Computed values

Ti2Nb2Co (I4/mmm) was studied in DFT-r2SCAN, where its per-atom electron population of the occupied Ti(3d) states equals 2.9, its occupied Ti 3d band centre relative to E_F equals -1.55 eV, its per-atom electron population of the occupied Nb(4d) states equals 4.4, its occupied Nb 4d band centre relative to E_F equals -1.70 eV, its per-atom electron population of the occupied Co(3d) states equals 7.8 and its occupied Co 3d band centre relative to E_F equals -2.26 eV. Within DFT-r2SCAN, BaMgPt2Ga (I-4m2) is found to have a per-atom electron population of the occupied Ga(4p) states of 2.4 and an occupied Ga 4p band centre relative to E_F of -3.38 eV. Within DFT-r2SCAN, SrPd3Si2 (P6/mmm) is found to have a per-atom electron population of the occupied Pd(4d) states of 9.3, an occupied Pd 4d band centre relative to E_F of -3.94 eV, a per-atom electron population of the occupied Si(3p) states of 3.0 and an occupied Si 3p band centre relative to E_F of -3.87 eV. SrMg30CoO32 (P4/mmm) was studied in r2SCAN+U, where its per-atom electron population of the occupied Co(3d) states equals 7.2, its occupied Co 3d band centre relative to the VBM equals -2.71 eV, its per-atom electron population of the occupied O(2p) states equals 5.5 and its occupied O 2p band centre relative to the VBM equals -3.24 eV. Ca2Cu4In3 (Cmce) was studied in DFT-r2SCAN, where its per-atom electron population of the occupied Cu(3d) states equals 9.8, its occupied Cu 3d band centre relative to E_F equals -3.14 eV, its per-atom electron population of the occupied In(5s) states equals 1.3, its occupied In 5s band centre relative to E_F equals -5.77 eV, its per-atom electron population of the occupied In(5p) states equals 2.8 and its occupied In 5p band centre relative to E_F equals -2.62 eV. Within DFT-r2SCAN, Mg2PtGa3 (P6_3/mmc) is found to have a per-atom electron population of the occupied Pt(5d) states of 9.1, an occupied Pt 5d band centre relative to E_F of -4.17 eV, a per-atom electron population of the occupied Ga(4s) states of 1.1, an occupied Ga 4s band centre relative to E_F of -7.21 eV, a per-atom electron population of the occupied Ga(4p) states of 2.7 and an occupied Ga 4p band centre relative to E_F of -4.14 eV. Within r2SCAN+rVV10, CdC5ONH5Cl2 (C2/c) is found to have a per-atom electron population of the occupied N(2p) states of 3.6, an occupied N 2p band centre relative to the VBM of -6.71 eV, a per-atom electron population of the occupied H(1s) states of 0.6, an occupied H 1s band centre relative to the VBM of -6.26 eV, a per-atom electron population of the occupied Cd(4d) states of 10 and an occupied Cd 4d band centre relative to the VBM of -6.82 eV. Ba3U2O7 (C2) was studied in r2SCAN+U, where its per-atom electron population of the occupied O(2p) states equals 4.9 and its occupied O 2p band centre relative to the VBM equals -4.61 eV.